A sheet of InS was studied in HSE06, where its calculated E$_{g}$ equals 2.60 eV.